NaBiO2 (space group R-3m); DFT-PBEsol; hole effective mass mh* harmonically averaged over directions: 2.533 m_0
GePSe3 (space group P2_1/c); GLLB-SC; hole effective mass mh* harmonically averaged over directions: 1.186 m_0
KF (space group Fm-3m); PBE+SOC (remark: doubtful); hole effective mass mh* harmonically averaged over directions: 2.843 m_0
trigonal Te (space group P3_121); DFT-PBE; hole effective mass mh* harmonically averaged over directions: 0.116 m_0; vs experiment: hole mass = 0.19 m_e (density-of-states)
Cd2ZnTe3 (space group Imm2); DFT-PBE; hole effective mass mh* harmonically averaged over directions: 0.146 m_0
thenardite (Na2SO4) (space group Fddd); DFT (LDA) (remark: doubtful); hole effective mass mh* harmonically averaged over directions: 3.904 m_0
Cu2InScO4 (space group P2/m); DFT-PBE (remark: doubtful); hole effective mass mh* harmonically averaged over directions: 6.903 m_0
Zn2SnGeO6 (space group R3); RPBE; hole effective mass mh* harmonically averaged over directions: 2.463 m_0